First-principles data

- non-crystalline Ga-Zn oxide of metal composition Ga:Zn = 1:1, Zn atom (neighbours O at 1.92, 1.98, 1.99 and 1.99 Å; nearest metal Zn at 2.97 Å; 4.12 Å from the defect) at an O vacancy holding one H (charge 0; as H on metal; the missing O was bonded to 2 Ga and 1 Zn; nearest metals Ga at 1.9 Å, Ga at 2.0 Å, Zn at 3.4 Å, Ga at 3.7 Å and Ga at 3.7 Å): r²SCAN (remark: a learned potential made the glass; this form is never the stable one in HSE06) s-projected atomic spin population (PAW sphere) 0.002 electrons, p-electron spin moment of the atom within its PAW sphere 0.001 electrons, net spin of d character in the atom's projector augmented-wave sphere 0.000 electrons
- amorphous InGaZnO4 (cooled at 270 K/ps), H atom (neighbours Zn at 1.69 Å (which has 4 O), In at 1.94 Å (5 O); nearest O at 2.39 and 2.48 Å) at an O vacancy with one H 3.0 Å away (charge 0; as H on metal; the missing O was bonded to 1 In, 1 Ga and 1 Zn; the metals nearest to the vacant site are Zn at 1.7 Å, In at 2.1 Å, Ga at 2.5 Å, Zn at 3.2 Å and Zn at 3.5 Å): LAK on r2SCAN geometries (remark: a learned potential made the glass; this form is never the stable one in HSE06) s-projected atomic spin population (PAW sphere) 0.002 electrons
- a-InGaZnO (In:Ga:Zn = 1:1:4), In atom (neighbours O at 2.11, 2.18, 2.21, 2.21, 2.22 and 2.53 Å; nearest metal Zn at 2.91 Å; 3.64 Å from the defect) at an O vacancy with one H 3.6 Å away (charge 0; as H on metal; the missing O was bonded to 2 In and 2 Zn; the metals nearest to the vacant site are In at 1.9 Å, In at 2.2 Å, Zn at 2.3 Å, Zn at 2.5 Å and In at 3.5 Å): HSE06 on r2SCAN geometries (remark: a learned potential made the glass; it may ionize in a larger cell; this form is never the stable one in HSE06) s-projected atomic spin population (PAW sphere) 0.001 electrons, p-electron spin moment of the atom within its PAW sphere 0.001 electrons, net spin of d character in the atom's projector augmented-wave sphere 0.000 electrons
- a-InGaZnO (In:Ga:Zn = 1:2:1), In atom (neighbours O at 2.08, 2.12, 2.22, 2.26 and 2.34 Å; nearest metal Ga at 2.98 Å; 3.16 Å from the defect) at an O vacancy holding one H (charge 0; as H on metal; the missing O was bonded to 2 In and 1 Ga; nearest metals Ga at 2.0 Å, In at 2.1 Å, In at 2.2 Å, In at 3.2 Å and Zn at 3.3 Å): HSE06 on r2SCAN geometries (remark: a learned potential made the glass; it may ionize in a larger cell; this form is never the stable one in HSE06) s-projected atomic spin population (PAW sphere) 0.039 electrons, p-electron spin moment of the atom within its PAW sphere 0.017 electrons, net spin of d character in the atom's projector augmented-wave sphere 0.004 electrons
- non-crystalline Ga-Zn oxide of metal composition Ga:Zn = 2:1, Zn atom (neighbours O at 2.04, 2.06, 2.09, 2.16 and 2.19 Å; nearest metal Ga at 2.93 Å; 5.68 Å from the defect) at an O vacancy holding one H (charge 0; as H on metal; the missing O was bonded to 2 Ga and 1 Zn; nearest metals Ga at 1.8 Å, Ga at 2.0 Å, Zn at 2.4 Å, Ga at 3.6 Å and Ga at 3.6 Å): HSE06 on r2SCAN geometries (remark: a learned potential made the glass; it may ionize in a larger cell; this form is never the stable one in HSE06) s-projected atomic spin population (PAW sphere) 0.008 electrons, p-electron spin moment of the atom within its PAW sphere 0.004 electrons, net spin of d character in the atom's projector augmented-wave sphere 0.001 electrons
- a-InGaZnO (In:Ga:Zn = 5:1:6), Zn atom (neighbours O at 1.98, 1.99 and 2.04 Å; H at 1.72 Å; nearest metal Zn at 2.95 Å; 1.72 Å from the defect) at an O vacancy holding one H (charge 0; as H on metal; the missing O was bonded to 1 In, 1 Ga and 2 Zn; nearest metals Ga at 1.6 Å, In at 2.0 Å, Zn at 2.6 Å, Zn at 2.7 Å and Zn at 2.7 Å): HSE06 on r2SCAN geometries (remark: a learned potential made the glass; it may ionize in a larger cell; this form is never the stable one in HSE06) s-projected atomic spin population (PAW sphere) 0.007 electrons, p-electron spin moment of the atom within its PAW sphere 0.010 electrons, net spin of d character in the atom's projector augmented-wave sphere 0.003 electrons